First-principles data

Within r²SCAN, a HfW2/aluminum phosphide (110) Schottky contact is found to have an interfacial energy per unit area (γ_int) of 0.81 J/m2. Within r2SCAN with HSE06's opening, amorphous SiO2/largely crystalline HfO2 with an oxide layer of 50% Ce and 50% In (remark: a learned potential made the glass) is found to have a calculated slab bandgap of 2.671 eV. Within a dielectric-dependent hybrid with spin–orbit coupling, the β-AlIn0.25Ga0.75O3/β-(Al0.375Ga0.625)2O3 interface, coherently strained to (−201)-oriented β-AlIn0.25Ga0.75O3 (remark: this method failed a lab check: barrier for holes) is found to have a valence band step from the second layer to the first layer of 0.076 eV. Within r2SCAN+rVV10, rutile-type iridium oxide (100) deposited on rhombohedral RbDyO2(0001) (remark: this method failed a lab check: work of separation) is found to have a work of separation W_sep of 0.72 J/m2. tetragonal diplatinum silicide (112) deposited on tetragonal zinc tin phosphide (110) was studied in r2SCAN+rVV10 (remark: this method failed a lab check: work of separation), where its work of separation W_sep equals 1.98 J/m2. Within r2SCAN+rVV10, rhombohedral Sr3P2O8(0001) deposited on trigonal lanthanum oxide (0001) is found to have a work of separation W_sep of 0.65 J/m2, a shortest nearest-neighbour distance across the interface of 2.47 Å and an interfacial dipole energy of -2.03 eV. α-Ti3AlC2(0001) deposited on half-Heusler LiAlSi(110) was studied in r2SCAN+rVV10 (remark: this method failed a lab check: work of separation), where its work of separation W_sep equals 2.94 J/m2. Within dielectric-dependent PBE0, amorphous Si0.7P0.3O2.15 on monolayer WSe2 (remark: a learned potential made the glass; this method failed its lab check) is found to have a calculated Eg of the dielectric of 9.369 eV.